First-principles data

r2SCAN run on amorphous W58Ir37Fe5 (remark: a learned potential made the glass; some cells are partly ordered; this method failed its lab check) finished: κ_ph at room temperature = 0.60 W m-1 K-1
r2SCAN run on amorphous Fe64Si14B22 (remark: a learned potential made the glass; this method failed its lab check) finished: κ_ph at room temperature = 0.84 W m-1 K-1
r2SCAN run on amorphous Fe76Hf16Cr8 (remark: a learned potential made the glass; this method failed its lab check) finished: κ_ph at room temperature = 0.61 W m-1 K-1
r2SCAN run on amorphous Fe62Co14Ni7P17 (remark: a learned potential made the glass; some cells are partly ordered; this method failed its lab check) finished: κ_ph at room temperature = 0.91 W m-1 K-1
r2SCAN run on amorphous Fe76P24 (remark: a learned potential made the glass; this method failed its lab check) finished: κ_ph at room temperature = 0.85 W m-1 K-1
r2SCAN run on amorphous Fe71Si8B21 (remark: a learned potential made the glass; this method failed its lab check) finished: κ_ph at room temperature = 0.89 W m-1 K-1
r2SCAN run on amorphous Co71Ta20Hf9 (remark: a learned potential made the glass; this method failed its lab check) finished: κ_ph at room temperature = 0.58 W m-1 K-1
r2SCAN run on amorphous Co44Fe16Ta15P25 (remark: a learned potential made the glass; this method failed its lab check) finished: κ_ph at room temperature = 0.63 W m-1 K-1